First-principles data

CrBiSbO6 [P4_2nm, tetragonal], at T = 300 K
functional: r²SCAN+U
median phonon MFP for thermal transport: 55 nm
κ-weighted median phonon speed: 2.9 km s⁻¹
median lifetime of the phonons responsible for heat conduction: 16 ps

SnInTe [R-3m, rhombohedral], at T = 300 K
functional: r²SCAN+rVV10
median phonon MFP for thermal transport: 79 nm
κ-weighted median phonon speed: 1.5 km s⁻¹
median lifetime of the phonons responsible for heat conduction: 50 ps

WV2O6 [P4_2/mnm, tetragonal], at T = 600 K
functional: r²SCAN+U
median phonon MFP for thermal transport: 13 nm
κ-weighted median phonon speed: 3.5 km s⁻¹
median lifetime of the phonons responsible for heat conduction: 3.3 ps

CrMn3La3SrO12 [R3, rhombohedral], at T = 600 K
functional: r²SCAN+U
median phonon MFP for thermal transport: 0.86 nm
κ-weighted median phonon speed: 2.2 km s⁻¹
median lifetime of the phonons responsible for heat conduction: 0.40 ps

MoYN3 [Cmcm, orthorhombic], at T = 600 K
functional: r2SCAN
median phonon MFP for thermal transport: 18 nm
κ-weighted median phonon speed: 3.4 km s⁻¹
median lifetime of the phonons responsible for heat conduction: 4.8 ps

InAuS [P2_1/c, monoclinic], at T = 300 K
functional: r2SCAN
median phonon MFP for thermal transport: 97 nm
κ-weighted median phonon speed: 1.5 km s⁻¹
median lifetime of the phonons responsible for heat conduction: 53 ps

CuMg(SO4)2 [P21/c], at 300 K
functional: r2SCAN
median phonon MFP for thermal transport: 22 nm
κ-weighted median phonon speed: 2.8 km s⁻¹
median lifetime of the phonons responsible for heat conduction: 8.0 ps

rutile stannic oxide [P4_2/mnm, tetragonal], at T = 300 K
functional: r2SCAN
median phonon MFP for thermal transport: 79 nm
κ-weighted median phonon speed: 3.8 km s⁻¹
median lifetime of the phonons responsible for heat conduction: 19 ps

β-BiCsS2, at T = 300 K
functional: r²SCAN+rVV10
median phonon MFP for thermal transport: 6.5 nm
κ-weighted median phonon speed: 1.3 km s⁻¹
median lifetime of the phonons responsible for heat conduction: 4.7 ps

TaMgLaSrO6 [Pc, monoclinic], at T = 600 K
functional: r2SCAN
median phonon MFP for thermal transport: 29 nm
κ-weighted median phonon speed: 3.1 km s⁻¹
median lifetime of the phonons responsible for heat conduction: 6.2 ps

Na2KP3O9 [P-1, triclinic], at T = 300 K
functional: r2SCAN
median phonon MFP for thermal transport: 9.2 nm
κ-weighted median phonon speed: 2.4 km s⁻¹
median lifetime of the phonons responsible for heat conduction: 3.4 ps

MoPt [Pmma], at 600 K
functional: r2SCAN
median phonon MFP for thermal transport: 12 nm
κ-weighted median phonon speed: 2.2 km s⁻¹
median lifetime of the phonons responsible for heat conduction: 5.8 ps

CoIn2TeO8 [Cmmm], at 300 K
functional: r²SCAN+U
median phonon MFP for thermal transport: 20 nm
κ-weighted median phonon speed: 3.5 km s⁻¹
median lifetime of the phonons responsible for heat conduction: 5.1 ps

WYN3 [Cmcm, orthorhombic], at T = 300 K
functional: r2SCAN
median phonon MFP for thermal transport: 57 nm
κ-weighted median phonon speed: 3.0 km s⁻¹
median lifetime of the phonons responsible for heat conduction: 18 ps

SnSrBa [Pnma, orthorhombic], at T = 300 K
functional: r2SCAN
median phonon MFP for thermal transport: 15 nm
κ-weighted median phonon speed: 1.5 km s⁻¹
median lifetime of the phonons responsible for heat conduction: 9.8 ps

Y2O2Se (yttrium oxyselenide) [P-3m1, trigonal], at T = 600 K
functional: r2SCAN
median phonon MFP for thermal transport: 18 nm
κ-weighted median phonon speed: 2.9 km s⁻¹
median lifetime of the phonons responsible for heat conduction: 6.2 ps